Computed values

Crystal & Space group & System & Functional & Remark & Result \\
\hline
MoNi$_2$Cu & P4/mmm, #123 & substitutional Co impurity at the Ni site, 1 in every 16 substituted & r²SCAN+rVV10 & - & electronic DOS in a window of about ±0.4 eV centered on the Fermi energy 0.778 states/eV per atom \\
A15 Nb$_3$Ge & - & - & TASK & - & electronic DOS in a window of about ±0.4 eV centered on the Fermi energy 0.999 states/eV per atom \\
Cu$_2$BiO$_4$ & I4$_1$/a, #88 & - & hybrid DFT (HSE06) & - & electronic DOS in a window of about ±0.4 eV centered on the Fermi energy 0.173 states/eV per atom; spin polarization near the Fermi level 91.73 %; maximum local spin moment 0.483 Bohr magnetons \\
Sc$_3$RhAu$_2$ & P4/mmm, #123 & neutral Au-on-Rh antisite, 24-atom simulation cell & HISS & - & electronic DOS in a window of about ±0.4 eV centered on the Fermi energy 0.431 states/eV per atom \\
Ce$_4$Rh$_{12}$Si & Im$\bar{3}$m, #229 & - & DFT (r2SCAN) & - & electronic DOS in a window of about ±0.4 eV centered on the Fermi energy 0.926 states/eV per atom \\
Ca2InBiN & P4/mmm & - & DFT (PBEsol) & - & electronic DOS in a window of about ±0.4 eV centered on the Fermi energy 0.224 states/eV per atom \\
Ge$_2$BiInTe$_5$ & P3m1, #156 & substitutional Si impurity at the In site, 1 in every 4 substituted & hybrid DFT (HSE06) & - & electronic DOS in a window of about ±0.4 eV centered on the Fermi energy 0.168 states/eV per atom \\
Pd$_7$InSb$_2$As$_2$ & C2/m, #12 & - & DFT (PBEsol) & doubtful: it relaxed to a cell whose proportions differ from the given one's by over 8% & electronic DOS in a window of about ±0.4 eV centered on the Fermi energy 0.343 states/eV per atom \\
ZrTa$_2$Al$_4$ & I4/mmm, #139 & - & r²SCAN+SOC & - & electronic DOS in a window of about ±0.4 eV centered on the Fermi energy 0.368 states/eV per atom \\
SrLaTi$_2$O$_6$ & Pmn2$_1$, #31 & neutral La-on-Sr antisite, 40-atom simulation cell & DFT (PBEsol) & - & electronic DOS in a window of about ±0.4 eV centered on the Fermi energy 0.325 states/eV per atom \\
YPt$_3$P & Pm, #6 & - & DFT (r2SCAN) & - & electronic DOS in a window of about ±0.4 eV centered on the Fermi energy 0.459 states/eV per atom \\
La$_2$Ru$_2$CGe$_2$ & C2/m, #12 & substitutional P impurity at the C site, 1 in every 4 substituted & vdW-DF3-opt1 & - & electronic DOS in a window of about ±0.4 eV centered on the Fermi energy 0.534 states/eV per atom \\
SiC & Cm, #8 & substitutional B impurity at the C site (site 3 of 7), doped with 14.3% boron & DFT (PBEsol) & - & electronic DOS in a window of about ±0.4 eV centered on the Fermi energy 0.137 states/eV per atom \\
Ca3Sn5 & Cmcm & - & hybrid DFT (HSE06) & - & electronic DOS in a window of about ±0.4 eV centered on the Fermi energy 0.325 states/eV per atom \\
TaWMo2N4 & P-3m1 & neutral H interstitial, 32-atom cell & r²SCAN+D3(BJ) & - & electronic DOS in a window of about ±0.4 eV centered on the Fermi energy 0.333 states/eV per atom \\
La$_6$PtSe$_5$ & C2/m, #12 & neutral Se vacancy (site 3 of 3), 36-atom simulation cell & HSE12s & - & electronic DOS in a window of about ±0.4 eV centered on the Fermi energy 0.545 states/eV per atom \\
V2Mo2Ge3Si5 & Amm2 & Fe substituting for V (next to 3 Ge and 7 Si), 1 in 6 & MS-PBEl & - & electronic DOS in a window of about ±0.4 eV centered on the Fermi energy 0.315 states/eV per atom \\
Fe$_9$Mo$_3$Co$_2$ & Amm2, #38 & - & DFT (PBEsol) & - & electronic DOS in a window of about ±0.4 eV centered on the Fermi energy 1.070 states/eV per atom; spin polarization near the Fermi level -15.81 %; maximum local spin moment 2.493 Bohr magnetons; mixing enthalpy with respect to I4/mmm Fe$_6$Co and I4/mmm Mo$_6$Co 53.62 meV per atom \\
Y$_3$IrPtAgIn$_3$ & P3, #143 & - & DFT (LDA) & - & electronic DOS in a window of about ±0.4 eV centered on the Fermi energy 0.555 states/eV per atom \\
Ru$_3$CoNi$_2$Al$_6$ & Amm2, #38 & substitutional Pd impurity at the Ru site (next to 8 Al, 2 Co, 1 Ni and 3 Ru), 1 in every 6 substituted & DFT (PBEsol) & - & electronic DOS in a window of about ±0.4 eV centered on the Fermi energy 0.395 states/eV per atom \\
V$_3$B$_2$ & P4/mbm, #127 & substitutional Y impurity at the vanadium site (12-fold site), 1 in every 18 substituted & DFT (PBEsol) & - & electronic DOS in a window of about ±0.4 eV centered on the Fermi energy 0.494 states/eV per atom \\
SrZrPd2 & P4/mmm & - & hybrid DFT (HSE06) & - & electronic DOS in a window of about ±0.4 eV centered on the Fermi energy 0.494 states/eV per atom \\
Y6Ge2SbSe3 & P-1 & neutral Sb-on-Y antisite (next to 1 Ge, 2 Sb and 3 Se), 36-atom cell & HISS & - & electronic DOS in a window of about ±0.4 eV centered on the Fermi energy 0.176 states/eV per atom \\
BaCa$_2$LaNi & P4/mmm, #123 & neutral Ca-on-La antisite, 30-atom simulation cell & DFT (PBEsol) & - & electronic DOS in a window of about ±0.4 eV centered on the Fermi energy 0.979 states/eV per atom \\